Simulation summary

Q: What does r2SCAN give for Sc4MoRu5 (P4/mmm)?
A: The color coordinate L* is 77, the color coordinate a* is 3, the CIELAB yellow-blue coordinate b* is 0.00 and the chroma (C*_ab) is 3.

Task: estimate the r2SCAN result for LaRuGa (C2/m).
Answer: color coordinate L* 76, color coordinate a* -2, CIELAB yellow-blue coordinate b* 3 and chroma (C*_ab) 3

Q: What does r2SCAN give for Mn2VAl (Fm-3m)?
A: The color coordinate L* is 74, the color coordinate a* is -2, the CIELAB yellow-blue coordinate b* is -5 and the chroma (C*_ab) is 6.

Q: What does r2SCAN give for Hf2Zr3TiN6 (C2/m)?
A: The color coordinate L* is 93, the color coordinate a* is -3, the CIELAB yellow-blue coordinate b* is 16 and the chroma (C*_ab) is 16.

Task: estimate the r2SCAN result for Co3GaGe2 (P6/mmm).
Answer: color coordinate L* 75, color coordinate a* 1, CIELAB yellow-blue coordinate b* 6 and chroma (C*_ab) 6

Q: What does r2SCAN give for zinc germanium arsenide (P-4m2)?
A: The color coordinate L* is 64, the color coordinate a* is 1, the CIELAB yellow-blue coordinate b* is -3 and the chroma (C*_ab) is 3.

Task: estimate the r2SCAN result for Ru5GaAl6 (Immm).
Answer: color coordinate L* 77, color coordinate a* 0.00, CIELAB yellow-blue coordinate b* 8 and chroma (C*_ab) 8

Task: estimate the r2SCAN result for YMgB14 (Imma).
Answer: color coordinate L* 57, color coordinate a* -2, CIELAB yellow-blue coordinate b* -8 and chroma (C*_ab) 9

Task: estimate the r2SCAN result for La2Au3Al (Fmmm).
Answer: color coordinate L* 80, color coordinate a* 0.00, CIELAB yellow-blue coordinate b* 12 and chroma (C*_ab) 12

Q: What does r2SCAN give for Ba2BiHfO6 (I4/m)?
A: The color coordinate L* is 50, the color coordinate a* is -13, the CIELAB yellow-blue coordinate b* is 21 and the chroma (C*_ab) is 25.

Q: What does r2SCAN give for Ba2AuZn4Al3 (P-4m2)?
A: The color coordinate L* is 81, the color coordinate a* is 3, the CIELAB yellow-blue coordinate b* is 6 and the chroma (C*_ab) is 7.

Task: estimate the r2SCAN result for Li4AgAl (Immm).
Answer: color coordinate L* 89, color coordinate a* -2, CIELAB yellow-blue coordinate b* 8 and chroma (C*_ab) 8